Simulation summary

SevenNet-0 (machine-learned potential) predicts that a neutral vacant yttrium site (Va_Y) in Y₄FeGa₁₂ (Im3̄m) (34-atom supercell, elemental reference states) has a formation energy of 2.26 eV.
r²SCAN gives an antimony-on-phosphorus substitution (Sb_P) in IrPTe (P2₁/c) (1 of 8 replaced) a substitution energy E_sub of 0.98 eV.
DFT-LDA gives a (001) thin film of Au₂Cu₃Al₂ (approximately 13 Å thick, indexed in the ordered unit cell, with Ga on the outermost Al sites) a density of states N(E) averaged over approximately E_F ± 0.2 eV of 0.390 states/eV per atom.
N12-SX predicts that ordered AgCl₀.₅Br₀.₅ (100) (Fmm2) (d_slab = 5.6 Å) has a theoretical electronic band gap of 3.01 eV.
HSE predicts that Ti₂V₂C₃N (112̄0) (R3̄m) (d_slab = 7.4 Å) has a theoretical electronic band gap of 0.00 eV.
r²SCAN gives Ba5Sr4Ca4 (P-1) a unit-cell edge length a of 4.955 Å, a b-axis lattice constant of 12.31 Å and a c-axis length of 12.31 Å.
r²SCAN gives a hafnium-on-calcium substitution (Hf_Ca) in calcium dialuminate (C2/c) (1 of 4 replaced) (remark: doubtful: the moment doesn't fit the electron count, so bands are partly filled on this k-mesh) a total spin moment per cell of 0.896 μB and a maximum site-projected spin moment of 0.383 μB.
r²SCAN predicts that ZnPb₃Se₄ (Pm3̄m) has a volume per atom of 27.2 Å^3/atom.
r²SCAN predicts that a neutral Se vacancy (site 3 of 3) in Sc6SnSe5 (C2/m) (36-atom cell) has an average nearest-neighbor outward relaxation at the defect site of 0.039 Å and a displacement d_max of the most displaced host atom of 0.070 Å.
GGA-PBEsol gives the (110) surface of YAlO3 (Pmc21) (11.8 Å film) a theoretical lowest direct band-gap energy E_dir of 3.874 eV.
HSE gives ScCoBN (P4/nmm) a density of states N(E) averaged over approximately E_F ± 0.4 eV of 0.142 states/eV per atom.
mBEEF predicts that a tin-on-gallium substitution (Sn_Ga) (site 2 of 3) in MgLa₂Zn₃Ga₄ (C222) (1 of 12 replaced) (remark: doubtful: it includes the strain energy of another functional's geometry) has a substitution energy E_sub of 0.21 eV.
SOGGA11 gives a neutral vacant nickel site (Va_Ni) in Sr₂NiGe₂ (C2/m) (30-atom simulation cell) a density of states N(E) averaged over approximately E_F ± 0.4 eV of 0.585 states/eV per atom.
BLYP gives the neutral oxygen interstitial (Oᵢ) in Sr₄CaAl₉ (R3̄m) (28-atom simulation cell) a density of states N(E) averaged over approximately E_F ± 0.4 eV of 0.415 states/eV per atom.
optPBE-vdW gives TiCoGe₂ (100) (P4/nmm) (d_slab = 5.5 Å) a density of states N(E) averaged over approximately E_F ± 0.2 eV of 0.812 states/eV per atom.
GGA-PBEsol predicts that a (101̄0) thin film of ScPtSn (around 8 angstroms thick, outermost platinum swapped out for nickel) has an E_vac − E_F of 4.65 eV.
r²SCAN gives neutral zinc on the palladium site (Zn_Pd) in FeRhPdZn (F4̄3m) (32-atom simulation cell) a density of states N(E) averaged over approximately E_F ± 0.4 eV of 0.567 states/eV per atom, a spin polarization ratio near the Fermi energy of -54.92 %, a total spin moment per cell of 31.95 μB and a maximum site-projected spin moment of 3.438 μB.
GGA-PBEsol predicts that a platinum-on-lithium substitution (Pt_Li) (site 3 of 3) in lithium orthotantalate (P2/c) (1 of 12 replaced) has a substitution energy E_sub of 6.39 eV.
r2SCAN+D3(BJ) predicts that a 2D slab of niobium disulfide (P6̄m2) (3 ML) has an E_vac − E_F of 6.27 eV.
r2SCAN+D3(BJ) gives TiTa₂Nb₃C₃ (R3) a density of states N(E) averaged over approximately E_F ± 0.4 eV of 0.499 states/eV per atom.
HSE predicts that Cr substituting for V (site 4 of 4) in V15Ru (Pm-3m) (1 in 30) (remark: doubtful: it includes the strain energy of another functional's geometry) has a substitution energy E_sub of 0.81 eV.
GGA-PBEsol predicts that a neutral vacant barium site (Va_Ba) in BaCuCrTe₃ (P2₁/m) (24-atom simulation cell) (remark: doubtful: the moment doesn't fit the electron count, so bands are partly filled on this k-mesh) has a theoretical energy separation between the highest filled and lowest empty states of 0.000 eV.
GGA-PBEsol predicts that the (001) surface of CuCo2As2O8 (P-1) (18.7 Å film) has an E_vac − E_F of 6.00 eV.
GGA-PBEsol predicts that the (110) surface of Y4Au3Zn (P4/mmm) (5.0 Å film) has a density of states N(E) averaged over approximately E_F ± 0.2 eV of 1.062 states/eV per atom.
HSE gives NiCu₂ (101̄0) (P3̄m1) (d_slab = 10.8 Å) a density of states N(E) averaged over approximately E_F ± 0.2 eV of 0.389 states/eV per atom.
BEEF-vdW predicts that ScIrSn (101̄0) (P6̄2m) (d_slab = 6.5 Å) has a density of states N(E) averaged over approximately E_F ± 0.2 eV of 0.747 states/eV per atom.
r²SCAN gives the (010) surface of Y4SnTe4 (C2/m) (4.3 Å film) a γ_surf of 0.67 J/m².
GGA-PBEsol predicts that Pt2NiGa (P4/mmm) has a density of states N(E) averaged over approximately E_F ± 0.4 eV of 0.827 states/eV per atom.
LAK predicts that a germanium-on-aluminum substitution (Ge_Al) (5-fold site) in LaAl₃Si (I4mm) (1 of 15 replaced) has a density of states N(E) averaged over approximately E_F ± 0.4 eV of 0.398 states/eV per atom.
HSE predicts that a (112̄0) thin film of ScAuIn (roughly 9 angstroms thick) has a theoretical electronic band gap of 0.00 eV.
r2SCAN-L predicts that Ga substituting for Al in Zr5Al3N (P63/mcm) (1 in 12) (remark: doubtful: it includes the strain energy of another functional's geometry) has a substitution energy E_sub of -0.38 eV.
GGA-PBEsol gives Li₆P₂Te₃Se₅ (P1) a bulk modulus K of 22 GPa.